Simulation summary

We ran SevenNet-0 (machine-learned potential) on MoGeSi in I4mm and found that its E_f is -0.38 eV atom⁻¹.

When YTaBr₄Cl₄ in P2 is calculated with PBE+D3(BJ), the E_f is -1.63 eV atom⁻¹.

We ran GGA-PBEsol on GdYN2 in P4/mmm and found that its E_f is -1.82 eV atom⁻¹.

We ran PBE+D3(BJ) on In4AlGaAs2Sb4 in Cm (remark: doubtful: it includes the strain energy of another functional's geometry) and found that its E_f is -0.10 eV atom⁻¹.

We ran r2SCAN+rVV10 on a 2D slab of ordered WS₁.₅Se₀.₅ in Pm (1 ML) (remark: doubtful: it includes the strain energy of another functional's geometry) and found that its E_f is -0.81 eV atom⁻¹.

We ran r2SCAN+rVV10 on a sheet of GeBi2Te4 in R3m (1 layer) and found that its E_f is -0.14 eV atom⁻¹.

When CdI2-type platinum diselenide is calculated with PET-OMAD-S (machine-learned potential) (remark: doubtful: it includes the strain energy of another functional's geometry), the E_f is -0.41 eV atom⁻¹.

When ordered InP₀.₆Sb₀.₄ in R3m is calculated with r2SCAN+D4, the E_f is -0.25 eV atom⁻¹.